Calculated properties

With r²SCAN, we obtain for Sc₄Zr₅C₆N₂HF [R3m, #160] an average surface energy of the equilibrium crystal shape of 0.64 J/m^2, a percentage of total facet area from the dominant form in the equilibrium morphology of 70 %, a flatness of the equilibrium crystal shape of 5.79, an elongation of the equilibrium crystal shape of 1, a particle sphericity from the Wulff construction of 0.54 and a formation energy of a 5 nm nanoparticle of -1.301 eV/atom.

Calculations on Na₃Li₁₂ScV₁₅O₄₅(BO₃) [P1, #1] with GGA-PBEsol yield a modulus of rigidity of 18 GPa and a Young modulus of 46 GPa.

With r²SCAN, we obtain for Ti3N2 [Immm] a magnetization M of 0.00 μB per atom.

Calculations on GdHf₁₆V(CN₂)₉N₁₈ [Cm, #8] with r²SCAN yield a formation energy of -1.23 eV/atom.

Calculations on Co₁₈Pt₆Cu₃Si [P-3m1, #164] with r²SCAN yield a formation energy of -0.10 eV/atom.

With r²SCAN, we obtain for TaOsB(111) surface [Pnma, #62] a γ_surf of 2.57 J/m^2.

With the study of doping limits (r2SCAN, against HSE06's band edges), we obtain for CuGaI4 [I-4] a p-type dopability limit above the valence band edge of -0.10 eV and an n-type dopability limit below the conduction-band minimum (CBM) of 1.45 eV.

With r²SCAN, we obtain for Sr₄Ru₇Sb₈ [C2/m, #12] a formation energy of -0.53 eV/atom.

With r²SCAN, we obtain for MnIrGa [P6₃/mmc, #194] a mean atomic volume of 14.5 Å³ per atom.

With r2SCAN+rVV10, we obtain for Sc₃₃As₈S₃₂ [C2/m, #12] a mass density of 3.54 g/cm3, an energy relative to competing phases of 63 meV per atom, an E_coh per atom of 5.63 eV/atom and a DOS(E_F) of 0.27 per eV per atom.

Calculations on Ca4Ga7AlO16 [Pm] with HSE06 yield a calculated electronic band gap of 5.28 eV.

Calculations on the (11-20) surface of Nb5Ge3B [P63/mcm] with r²SCAN yield a γ_surf of 2.11 J/m^2.